Calculated properties

| Crystal | Symmetry | Functional | Remark | Formation energy [eV per atom] |
|---|---|---|---|---|
| Sn2GeTe3 | P-3m1 | r²SCAN | doubtful: it includes the strain energy of another functional's geometry | -0.16 |